Simulation summary

r2SCAN0 run on Cs₂PtCl₂Br₂ (space group Pmm2, no. 25) finished: theoretical bandgap = 4.34 eV
LDA run on Ti₂TaVO₈ (space group Imm2, no. 44) finished: theoretical bandgap = 0.00 eV
GGA-PBEsol run on ordered Ta₂Ga₀.₅Al₀.₅C (space group P6̄m2, no. 187) finished: theoretical bandgap = 0.00 eV
HISS run on ordered Sc₀.₆Ga₀.₄N (space group Immm, no. 71), (010) face, 8.9 Å thin film finished: theoretical bandgap = 2.61 eV
BEEF-vdW run on Ti₂VSn, (110)-oriented film, ≈12-Å-thick layer with the outermost Sn substituted by Ge, indices in the ordered crystal's lattice basis finished: theoretical bandgap = 0.00 eV
HSE run on LaAgO (space group P4/nmm, no. 129), (100) face, 12.0 Å thin film finished: theoretical bandgap = 0.00 eV
r2SCAN+D3(BJ) run on In₆TeS₂Se₃ (space group Cm, no. 8) finished: theoretical bandgap = 0.93 eV
GGA-PBEsol run on ordered Ge₂Sn₀.₅Si₀.₅N₄ (space group R3m, no. 160) finished: theoretical bandgap = 1.50 eV
optB86b-vdW run on ordered Mg₀.₅Cd₀.₅Se₀.₅Te₀.₅ (space group Cc, no. 9) finished: theoretical bandgap = 1.35 eV
vdW-DF-cx run on Sc₂TiZn₃ (space group P4/mmm, no. 123) finished: theoretical bandgap = 0.00 eV
r²SCAN run on Mg₆In₈Ga (space group R3̄, no. 148), (0001) face, 12.2 Å thin film finished: theoretical bandgap = 0.00 eV
HSE run on TiPd₄Al₃ (space group R3̄m, no. 166), (112̄0) face, 10.9 Å thin film finished: theoretical bandgap = 0.00 eV
r²SCAN run on La₃Rh₂NiSn₃ (space group P6̄2m, no. 189), (101̄0) face, 6.5 Å thin film finished: theoretical bandgap = 0.00 eV
HSE run on SrCaScAg₄Ge₃ (space group I2₁2₁2₁, no. 24) finished: theoretical bandgap = 0.00 eV
HISS run on Ca2AuGa (space group Amm2) finished: theoretical bandgap = 0.00 eV
HSE run on ordered Mg₀.₅Cd₀.₅Te (space group C2/m, no. 12), (010) face, 4.2 Å thin film finished: theoretical bandgap = 1.79 eV
HSE12s+SOC run on LaCoC (space group P2₁/c, no. 14), (010) face, 12.5 Å thin film finished: theoretical bandgap = 0.00 eV
GGA-PBEsol run on ordered Mg₀.₅Zn₀.₅S₀.₇₅Se₀.₂₅ (space group Amm2, no. 38) finished: theoretical bandgap = 2.11 eV
HSE run on Au₃Ag₂BiIn₂ (space group Fmmm, no. 69) finished: theoretical bandgap = 0.00 eV
HISS+SOC run on SrLaAuSTe₂ (space group Cmcm, no. 63), (010) face, 14.4 Å thin film finished: theoretical bandgap = 1.42 eV
HSE run on K₂CdGeSe₄ (space group I4̄2m, no. 121) finished: theoretical bandgap = 2.85 eV
LAK run on GeO (space group Pca21), sheet, 1 layer finished: theoretical bandgap = 3.74 eV
r2SCAN+rVV10 run on Nb2Mo3S7Se3 (space group Cm), sheet, 2 layers finished: theoretical bandgap = 0.00 eV
HSE run on RbTeS2 (space group P1) finished: theoretical bandgap = 2.14 eV